* the reaction CH3C(O)CC(CH2)O* → CH3C(O)CC(CH)O* + H* on Ir(211): harmonic transition-state theory on optB88-vdW//rev-vdW-DF2 (remark: the same calculation in rev-vdW-DF2 missed its lab check on barriers) log10(kf/s⁻¹) at 200 °C 5.9, log10(kf/s⁻¹) at 300 °C 7.1, log10(kf/s⁻¹) at 400 °C 8.0, log10 kb (s⁻¹ per site, unit coverages) at 300 °C 4.9
* MoI3* dissociation to MoI2* + I* at the (111) surface of molybdenum: harmonic transition-state theory on r²SCAN+rVV10//rev-vdW-DF2 (remark: the same calculation in rev-vdW-DF2 missed its lab check on barriers) log10(kf/s⁻¹) at 200 °C 7.7, log10(kf/s⁻¹) at 300 °C 8.5, log10(kf/s⁻¹) at 400 °C 9.1, log10 kb (s⁻¹ per site, unit coverages) at 300 °C 8.4
* AlHF* dissociation to AlF* + H* at the (111) surface of rhodium: harmonic transition-state theory on RPBE//rev-vdW-DF2 (remark: a bond is so stretched that an adsorbate may be little more than its pieces) log10(kf/s⁻¹) at 200 °C 13.0, log10(kf/s⁻¹) at 300 °C 13.1, log10(kf/s⁻¹) at 400 °C 13.1
* the reaction cyclo[CH(SiCl)CHCHCHCH]* → (Cp)* + SiCl* on Si-terminated PtSi(011) (axes b < a < c): harmonic transition-state theory on rev-vdW-DF2 (remark: this method missed its lab check on barriers) log10(kf/s⁻¹) at 200 °C 6.3, log10(kf/s⁻¹) at 300 °C 7.6, log10(kf/s⁻¹) at 400 °C 8.6, log10 kb (s⁻¹ per site, unit coverages) at 300 °C 10.1
* CH3C(CH)(CH3)NH2* dissociation to CH3C(C)(CH3)NH2* + H* at the (0001) surface of cobalt: harmonic transition-state theory on rev-vdW-DF2 (remark: this method missed its lab check on barriers) log10(kf/s⁻¹) at 200 °C 11.1, log10(kf/s⁻¹) at 300 °C 11.5, log10(kf/s⁻¹) at 400 °C 11.8, log10 kb (s⁻¹ per site, unit coverages) at 300 °C 8.6
* loss of one Cl atom from adsorbed Al(C2H5)Cl2 to the Al/Rh-terminated RhAl(110) surface, leaving Al(C2H5)Cl* and Cl*: harmonic transition-state theory on optB88-vdW//rev-vdW-DF2 (remark: the same calculation in rev-vdW-DF2 missed its lab check on barriers) log10(kf/s⁻¹) at 200 °C 11.5, log10(kf/s⁻¹) at 300 °C 11.7, log10(kf/s⁻¹) at 400 °C 11.8, log10 kb (s⁻¹ per site, unit coverages) at 300 °C 11.6, log10 of the reaction probability per incident gas molecule at 300 °C 0.0
* dissociation of Al(N(CH3)2)(C2H5)2* into Al(C2H5)2* and N(CH3)2* on Al-terminated Al3Ti(110): harmonic transition-state theory on r²SCAN+rVV10//rev-vdW-DF2 (remark: the same calculation in rev-vdW-DF2 missed its lab check on barriers) log10(kf/s⁻¹) at 200 °C 1.5, log10(kf/s⁻¹) at 300 °C 3.6, log10(kf/s⁻¹) at 400 °C 5.1, log10 kb (s⁻¹ per site, unit coverages) at 300 °C 2.9, log10 of the reaction probability per incident gas molecule at 300 °C 0.0
* surface step Ru(OH)* + H* → Ru* + H2O* on a Ru(10-15) surface: harmonic transition-state theory on optB88-vdW//rev-vdW-DF2 (remark: the same calculation in rev-vdW-DF2 missed its lab check on barriers; the saddle is only one stage's, and another may be higher; DFT didn't follow the whole path) log10 k_fwd (s⁻¹ per site, unit coverages) at 200 °C -1.3, log10 k_fwd (s⁻¹ per site, unit coverages) at 300 °C 1.3, log10 k_fwd (s⁻¹ per site, unit coverages) at 400 °C 3.1, log10 kb (s⁻¹ per site, unit coverages) at 300 °C 7.6